BEEF-vdW predicts that orthorhombic WTiSi₄ [F222] has a formation energy per atom of -0.40 eV per atom.

optB88-vdW gives monoclinic HgCu₂GeSe₃Te [Cm] (remark: doubtful: it includes the strain energy of another functional's geometry) a formation energy per atom of -0.17 eV per atom.

r²SCAN+D3(BJ)-ATM predicts that K3Ca2F7 [I4/mmm] has a formation energy per atom of -3.59 eV per atom.

TM predicts that LaZnSi [P63/mmc] has a formation energy per atom of -0.70 eV per atom.

OFR2 gives rhombohedral CuRu₃Y₂ [R3̄m] (remark: doubtful: it includes the strain energy of another functional's geometry) a formation energy per atom of -0.27 eV per atom.

DFT-r2SCAN gives orthorhombic Mn₂MgSe₂Te [Imm2] (remark: not the ground state) a formation energy per atom of -0.95 eV per atom.

DFT-HSE06 gives AuAg3 [P-6m2] a formation energy per atom of -0.02 eV per atom.

DFT-r2SCAN predicts that trigonal ordered Hf₀.₅Zr₀.₂₅Ti₀.₂₅N [P3m1] has a formation energy per atom of -1.83 eV per atom.

rev-vdW-DF2 gives hexagonal TiTa₂B₆ [P6/mmm] (remark: doubtful: it includes the strain energy of another functional's geometry) a formation energy per atom of -0.85 eV per atom.

DFT (LDA) gives CuAgHgSnSe4 [I-4] a formation energy per atom of -0.22 eV per atom.

BEEF-vdW gives Rh3NiAl4 [P4/mmm] a formation energy per atom of -0.97 eV per atom.

SevenNet-0 (machine-learned potential) predicts that cubic CdScLaMg [F4̄3m] has a formation energy per atom of -0.18 eV per atom.

DFT-PBEsol predicts that B7As2Sb5 [R3m] has a formation energy per atom of 0.30 eV per atom.

DFT-HSE06 predicts that Mg2RuIn [Imm2] (remark: doubtful: it includes the strain energy of another functional's geometry) has a formation energy per atom of -0.15 eV per atom.

rMS-RPBEl gives trigonal RhCdTlI₆ [P312] a formation energy per atom of -0.41 eV per atom.

PET-OMAD-S (machine-learned potential) predicts that orthorhombic HfCuScS₄ [Imma] has a formation energy per atom of -1.48 eV per atom.

DFT-PBEsol predicts that hexagonal SnHfScN [P6̄m2] has a formation energy per atom of -1.31 eV per atom.

SevenNet-l3i5 (machine-learned potential) gives Sn2Ge2S3Se [Cm] (remark: doubtful: it relaxed to a cell whose proportions differ from the given one's by over 8%) a formation energy per atom of -0.32 eV per atom.

DFT-PBEsol gives rhombohedral Al₂CuBa [R3̄m] a formation energy per atom of -0.21 eV per atom.

DFT-r2SCAN gives Lu2CS [P63/mmc] a formation energy per atom of -1.59 eV per atom.

DFT-HSE06 predicts that tetragonal Ti₅MoN₆ [P4/mmm] has a formation energy per atom of -1.54 eV per atom.

MACE-MPA-0 (machine-learned potential) gives monoclinic CdSiGeO₅ [C2/c] a formation energy per atom of -2.01 eV per atom.

SevenNet-l3i5 (machine-learned potential) gives monoclinic Bi₂Ga₂Cs₂O [C2/m] a formation energy per atom of -0.69 eV per atom.

DFT (LDA) gives cubic ordered Mg₀.₅Zn₀.₅KF₃ [Fm3̄m] a formation energy per atom of -3.15 eV per atom.